Computed values

We ran r²SCAN on the (110) surface of CrGa4 (Im-3m) (remark: on (110), O next to Cr and Ga, H to Cr) and found that its r2SCAN energy of H2O fragments coadsorbed on neighboring sites is -1.38 eV.

We ran GGA-PBEsol on the (01-15) surface of HfNi6Si4 (R-3m) (no spin) and found that its specific surface energy is 2.20 J/m2.

We ran HSE06 on cubic perovskite BaSiO3 and found that its E_f is -2.56 eV/atom. Measurements on BaSiO3 (amorphous) find a formation enthalpy of -376 kcal/mol, or -3.26 eV/atom (298 K, glassy).

When a Mg-on-Sc substitution in ScInSe2 (R-3m, rhombohedral) is calculated with a hydrogen-like model (on r²SCAN+rVV10's band mass) (remark: a hydrogen-like estimate), the acceptor charge transition level referenced to the VBM is 0.00 eV and the distance of the deepest charge transition level from the closer band edge is 0.00 eV.

We ran r²SCAN+rVV10 on LiBiS2 (I4_1/amd, tetragonal) and found that its density ρ is 5.46 g/cm3, its ΔE vs. competing phases is 13 meV atom⁻¹ and its cohesive energy per atom is 3.43 eV/atom.

We ran r²SCAN on LiLaAl (Imma, orthorhombic) and found that its E_f is -0.26 eV/atom.

We ran r²SCAN+rVV10 on Y6Al2N(311) surface (Fm-3m, cubic) and found that its specific surface energy is 1.40 J/m2.

We ran HSE06 on CsIn5S8 (C2/m, monoclinic) and found that its theoretical direct band gap is 2.39 eV and its theoretical energy gap including spin-orbit interaction is 2.32 eV.